tetragonal CoNiSi4 (1 1 2) in P4/mmm, spin-unpolarized
functional: r2SCAN meta-GGA
work function: 5.04 eV

trigonal PtGaSe3 (0001) in P-3m1
functional: r2SCAN+rVV10
surface energy: 0.15 J/m2

cubic MgAgP in P-43m
functional: r2SCAN meta-GGA
volume: 18.1 Å³/atom

Nb4SiC3 in P63/mmc, (10-12) surface
functional: r2SCAN meta-GGA
work function: 3.60 eV

hexagonal hafnium(IV) sulfide (HfS2) in P6_3/mmc
functional: r2SCAN+D4 with the gap of HSE06
remark: the shortest wavelength that was tried
shortest wavelength at which a waveguide's dispersion is anomalous: 1339 nm

pyrite-type CdSe2 (1 0 0)
functional: r2SCAN meta-GGA
surface energy: 0.27 J/m2

trigonal calcium metatantalate (CaTa2O6) in P-31m
functional: r2SCAN meta-GGA
net magnetic moment: 0.00 μB/atom

hexagonal ScMg3B8 in P6/mmm
functional: DFT (PBEsol)
phonon-limited resistivity at 300 K: 10.5 μΩ cm

monoclinic AgGeSbSe3 (0 0 1) in Cc
functional: r2SCAN meta-GGA
surface energy: 0.25 J/m2

trigonal Li3C12Te in P-3m1
functional: r2SCAN meta-GGA
formation energy: -0.19 eV/atom

orthorhombic AlSnF5 in P2_12_12_1
functional: TASK
calculated excess of the least direct gap over the band gap in TASK: 0.00 eV

pyrite-type zinc(II) fluoride
functional: r2SCAN meta-GGA
formation energy: -2.56 eV/atom
experiment: ZnF2 (P42/mnm): formation enthalpy -764.4 kJ/mol (298 K, fluorine bomb calorimetry)